Simulation summary

At the r2SCAN-D4//ωB97X-D3(BJ) level, the gas-phase dissociative ionization e⁻ + Hf(NMe2)(OH)2 → Hf(NMe2)(OH)⁺ + OH + 2 e⁻ (remark: not checked against measurements) shows a thermochemical threshold energy at 0 K of 11.51 eV. At the rev-vdW-DF2 level, MoNCl2* dissociation to MoNCl* and Cl* on the Mo/N termination of β-Mo2N(001) (remark: this method puts whole depositions too far uphill) shows a reaction energy (each species adsorbed separately) of -0.22 eV. According to rev-vdW-DF2, the reaction H2O* → OH* + H* on Si-terminated hexagonal MoSi2(10-11) has a O-H distance in the transition state (breaking bond) of 1.33 Å, a magnitude of the transition state's imaginary frequency (rigid slab) of 1269 cm-1, a net Bader charge on the adsorbate in the transition state of -0.52 e and a zero-point correction to the forward barrier of -0.16 eV. At the r2SCAN+rVV10 on rescaled r2SCAN geometries level, S_i migration in Ir (Fm-3m) (remark: not checked against measurements; the small cell strains the interstitial, raising its energy; the small cell strains the saddle, raising its energy) shows a migration barrier for diffusion in three dimensions (without zero-point energy) of 1.91 eV and a migration barrier for diffusion in three dimensions (with zero-point energy from r2SCAN) of 1.89 eV. According to r2SCAN+rVV10, the etch step (*O)2SiF2 + HF(g) + HF(g) → (*O)SiF3 + *OH + HF(g) (HF breaking the Si-O back bond, with a second HF as the proton's relay; once the site has reacted with 1 HF) on amorphous SiO2 surface bearing 1.4 free OH groups per square nanometer (1.45 nm² slab cell, reaction at the Si with starting bonds of 1.58 and 1.58 Å to F and 1.59 and 1.60 Å to O, of which the 1.60 Å one is cleaved) (remark: one patch of a glass that a learned potential made; one site of one small amorphous model; the surface is metastable, as it has a lower form) has a Si-F distance at the transition state (a bond that the reaction forms) of 1.89 Å, a F-H distance at the transition state (a bond that the reaction forms) of 1.15 Å, a O-H distance at the transition state (a bond that the reaction forms) of 1.23 Å, a F-H distance at the transition state (a bond that the reaction breaks, shorter of two) of 1.12 Å, a F-H distance at the transition state (a bond that the reaction breaks, longer of two) of 1.14 Å and a Si-O distance at the transition state (a bond that the reaction breaks) of 1.71 Å. At the HSE06 on r2SCAN geometries level, a Ga atom (bonded to 4 O; 2.73 Å from the defect) at interstitial H (charge +1; as a hydroxyl; nearest metals In at 2.5 Å, Ga at 2.7 Å, In at 2.7 Å, In at 2.9 Å and Ga at 2.9 Å) in amorphous In-Ga-Zn oxide (In:Ga:Zn = 2:1:2) (remark: such values missed their lab check; a learned potential made the glass) shows a quadrupole coupling C_Q of ⁷¹Ga of -18.8 MHz. According to ωB97X-D3(BJ), gaseous CH2FCH2⁻ (singlet, in loosely held pieces, anion of: 2-fluoroethyl radical) has a Hirshfeld charge on the F atom of -0.76 e. According to scalar-relativistic MP2, a free pair of neutral barium and tantalum atoms (lowest state found, referenced to the free atoms) (remark: not checked against measurements; lacks spin-orbit coupling, which matters here; less sure, as one determinant describes the pair poorly) has an interaction energy (2 Å apart) of 3.478 eV, an interaction energy (2.2 Å apart) of 0.780 eV and an interaction energy (2.4 Å apart) of 0.159 eV. According to ωB97X-D3(BJ), gaseous IrH(PF3)3⁻ (doublet, anion of: hydridotris(trifluorophosphine)iridium) has a Hirshfeld charge on the Ir atom of -0.31 e, a Hirshfeld charge on the H atom of -0.06 e, a Hirshfeld charge on each trifluorophosphine ligand of -0.21 e, a Hirshfeld spin population on the Ir atom of 0.50, a Hirshfeld spin population on the H atom of 0.08 and a Hirshfeld spin population on each trifluorophosphine ligand of 0.14. At the LDA level, GaN:O in the held-flat layered hexagonal structure, O on 12.5% of anion sites, compensating cation vacancies on 4.17% of cation sites (Ga46N42O6 supercell, zero stress) (remark: not checked against measurements) shows an energy relative to the wurtzite phase of 424.3 meV per formula unit. According to ωB97X-D3(BJ), gaseous C6F6⁻ (doublet, anion of: hexafluorobenzene) has a zero-point energy of 1.310 eV. At the r2SCAN+rVV10 level, an inhibitor layer of HCOOH (bound by HCOOH + OH* → CHO2* + H2O) on amorphous HfO2 with 6.7 OH per nm² (1.19 nm² cell, 0.8 molecules per nm²) (remark: one patch of a glass that a learned potential made) shows a mean length of the O-Hf bonds to the surface of 2.29 Å, a mean length of the C-Hf bonds to the surface of 2.64 Å, a mean Bader charge of a molecule's largest adsorbed fragment of -0.76 e and a change in the cell's dipole moment from the uninhibited surface (positive if its positive end points outward) of 0.14 e Å. According to harmonic transition-state theory on RPBE//rev-vdW-DF2, CH3C(CH2)(CH3)NH2* → CH3C(CH)(CH3)NH2* + H* on Mo(110) has a log10 of the forward rate constant in s⁻¹ (200 °C) of 8.2, a log10 of the forward rate constant in s⁻¹ (300 °C) of 9.0, a log10 of the forward rate constant in s⁻¹ (400 °C) of 9.7 and a log10 of the backward rate constant in s⁻¹ (300 °C, per site at unit coverages) of 3.7. At the transition-state theory on r2SCAN+rVV10 level, the reaction N-AlMe(OiPr)* + NH2 → N-Al(OiPr)(CH2)* + NH3 (hydrogen abstraction by a radical; following N-H* + AlMe2(OiPr) → N-AlMe(OiPr)* + CH4; the grafted Al is bonded to one N and one NH2 of the surface) on AlN(10-10), with one NH2 on each top Al and one H on each top N (0.93 nm² cell) (remark: not checked against measurements) shows a log10 of the rate constant of crossing the barrier in s⁻¹ (from the adsorbed state, 300 °C) of 10.9. According to HSE06 on r2SCAN geometries, an O atom (bonded to 4 Zn; 3.93 Å from the defect) at an O vacancy holding two H (charge +2; as one H on metal and a hydroxyl; the missing O was bonded to 2 Ga and 1 Zn; nearest metals Ga at 1.7 Å, Ga at 2.1 Å, Zn at 2.2 Å, Zn at 3.3 Å and Zn at 3.5 Å) in amorphous gallium-zinc oxide (1:1 Ga:Zn) (remark: such values missed their lab check; a learned potential made the glass) has a quadrupole coupling C_Q of ¹⁷O of 1.86 MHz. According to r2SCAN+rVV10, 2L WS2 (parallel, AbA/AbA) (biaxial strain of +2%, stacking sequence read from the bottom up, capital letters denote anions) (remark: not checked against measurements) has an energy relative to AbA BcB stacking of 70.10 meV per unit cell and an interlayer spacing between the facing atomic planes of 3.730 Å. According to r²SCAN, an O atom (bonded to 1 Ga and 2 Zn; 2.80 Å from the defect) at an O vacancy holding one H (charge +1; as H on metal; the missing O was bonded to 2 Ga and 1 Zn; nearest metals Ga at 1.9 Å, Zn at 2.7 Å, Ga at 3.1 Å, Zn at 3.2 Å and Ga at 3.3 Å) in low-density amorphous structure of InGaZnO4 at 5.24 grams per cubic centimetre (remark: not checked against measurements; a learned potential made the glass; without the cell's charged background, about 0.2 eV higher per unit of positive charge; with the core hole its sign may differ) has an initial-state O 1s binding-energy shift (relative to its element's mean in the defect-free film) of -0.05 eV and an initial-state O 1s binding-energy shift (relative to the same atom without the defect) of 0.11 eV. At the B2GP-PLYP-D3(BJ)//ωB97X-D3(BJ) level, the gas-phase dissociation NsBu2 → CH3CH2CHNCH(CH3)CH2CH3 + CH3 (parent molecule: di-sec-butylaminyl radical) (remark: not checked against measurements) shows a bond dissociation energy at 0 K of 0.71 eV. According to ωB97M-V/SMD//B3LYP-D4, the aqueous cleavage of the Sb-O bond of Sb(OH)2-OSb(OH)2 (a cluster model of the native oxide of a III-V compound of Sb) by F⁻ (3 added explicit waters, c(etchant) = 1 mol/L, along the associative path) (remark: this method missed its lab check) has an electronic energy of the third intermediate relative to the separated reactants (adduct) of -11.1 kJ/mol and an electronic energy of the product complex relative to the separated reactants of -31.1 kJ/mol. At the transition-state theory on ωB97M-V//r2SCAN+rVV10 level, the reaction Si3H8(g) + H* → SiH3* + Si2H6(g) (exchange with a surface group; the molecule's Si atom gives one of its own H atoms to the leaving group, and takes the surface's) at a surface Si atom on H-passivated Si(001)-(2×1) with +3.0% biaxial in-plane strain (cell cross-section 2.51 nm² parallel to the surface) (remark: not checked against measurements) shows a log10 of the rate of crossing the barrier in s⁻¹ (from the gas at 1 Torr, per free site, 400 °C) of -8.9, a log10 of the rate of crossing the barrier in s⁻¹ (from the gas at 1 Torr, per free site, 600 °C) of -6.6, a log10 of the rate of crossing the barrier in s⁻¹ (from the gas at 1 Torr, per free site, 800 °C) of -5.1, a log10 of the rate of crossing the barrier in s⁻¹ (from the gas at 1 Torr, per free site, 1000 °C) of -4.0, a log10 of the rate constant of crossing the barrier in s⁻¹ (from the adsorbed state, 400 °C) of -1.5 and a log10 of the rate constant of crossing the barrier in s⁻¹ (from the adsorbed state, 600 °C) of 1.8. At the r2SCAN + harmonic transition-state theory level, non-defect O atom near the interface of a-InGaZn4O7 with an a-Al2O3 overlayer (0.1 Å into the amorphous Al2O3 from interface 1, total charge +1, reaction: O-H → H on another O, sought towards the channel's middle) (remark: one path at one site in one model; only H's modes are counted; no tunnelling; not checked against measurements) shows a kinetic isotope effect on the forward rate, hydrogen over deuterium (at 125 °C) of 3.6, a kinetic isotope effect on the forward rate, hydrogen over deuterium (at 400 °C) of 2.3, a kinetic isotope effect on the reverse rate, hydrogen over deuterium (at 125 °C) of 3.7 and a kinetic isotope effect on the reverse rate, hydrogen over deuterium (at 400 °C) of 2.4. According to transition-state theory on rev-vdW-DF2//r2SCAN+rVV10, the reaction Zr(NMe2)4 → C8H23N4Zr* + H* (by C-H scission; Zr(NMe2)4 = tetrakis(dimethylamido)zirconium) on clean (0001) facet of Co (at a gas pressure of 10 Pa, in a 0.84 nm² simulation cell) (remark: this method missed its lab check on sticking probabilities; crowded by its periodic images; with estimated vibrations) has a Arrhenius activation energy of the reaction from the adsorbed state (250 °C) of 0.56 eV, a log10 of the rate constant of the reaction from the adsorbed state in s⁻¹ (250 °C) of 7.8, a log10 of the reverse rate constant in s⁻¹ (250 °C) of 5.3 and a log10 of the reaction probability per collision (250 °C) of 0.0. According to transition-state theory on HSE06-D3(BJ)//r2SCAN+rVV10, the reaction N-H* + Ru(cymene)(chd) → N-Ru(cymene)(chd·H)* (Ru(cymene)(chd) = (1,3-cyclohexadiene)(p-cymene)ruthenium) at a full inhibitor layer of acetylacetone (enol) (bound by Hacac + NH2* → C5H7O2* + NH3; 3.4 per nm²), less one molecule per cell, on amorphous Si3N4 with 4.3 NH2 and 4.3 NH per nm² (1.16 nm² cell, gas at 10 Pa) (remark: not checked against measurements; a higher saddle may lie on the way; a spectator ligand has slipped on or left its metal; crowded by its periodic images; from a constrained structure, not a true saddle; its edge-sharing tetrahedra may be unusually reactive; one patch of a glass that a learned potential made; the slab has a lower form; with estimated vibrations) has a log10 of the rate constant of the reaction from the adsorbed state in s⁻¹ (250 °C) of -32.2. At the B2GP-PLYP-D3(BJ)//ωB97X-D3(BJ) level, dissociative electron ionisation of isolated Pt(CO)2 (products: Pt(CO), CO⁺, 2 e⁻) (remark: not checked against measurements) shows a thermochemical threshold energy at 0 K of 16.17 eV.